{"formula": "niobium telluride (Nb5Te4)", "sg": "I4/m", "case": "r²SCAN geometry", "xc": "r2SCAN + Boltzmann transport with a constant mean free path", "remark": "this method missed its lab check; the mean Hall coefficient's sign depends on the scattering that is assumed; the bands' parts of the mean Hall coefficient nearly cancel, so unequal scattering could change even its sign", "ordinary RH (B ∥ a, B → 0, 295 K) [×10⁻¹⁰ m³/C]": 0.573, "low-field ordinary Hall coefficient RH at 295 K for B ∥ c [×10⁻¹⁰ m³/C]": 0.629, "ordinary Hall coefficient R0 in the weak-field limit at 295 K, averaged over directions (negative for electron-like carriers) [×10⁻¹⁰ m³/C]": 0.592}
{"formula": "hydrogenated amorphous silicon nitride (a-SiN:H, 20 at.% H, Si44N62H26 supercell)", "case": "reaction Si-H + H2S → Si-SH + H2 of one molecule with one Si-H bond, for one reaction site picked to give a low-energy transition state, where H bonded to 1 Si is displaced from Si bonded to 1 H and 3 N, breaking a 1.47 Å bond", "xc": "r2SCAN+rVV10", "remark": "the glass is a bond-switching model; other bonds change too", "zero-point vibrational energy (ZPVE) correction to the saddle-point energy relative to the free molecule and the gas-free glass [eV]": -0.01}
{"formula": "isolated system of one neutral krypton atom and one neutral tellurium atom", "case": "lowest state found, E_int/Vnn, with Vnn the nuclear repulsion energy", "xc": "scalar-relativistic r2SCAN", "remark": "not checked against measurements", "screening function at an interatomic distance of 3.5 Å": 3.57e-06, "screening function at an interatomic distance of 3.75 Å": -4.69e-07}
{"formula": "CNH2_ads → NH2_ads + C_ads on TiSi2(021) (C49 phase, Si surface termination, Miller indices for a < c < b)", "xc": "rev-vdW-DF2", "remark": "not checked against measurements", "ΔE of reaction with adsorbates at infinite separation [eV]": -1.57}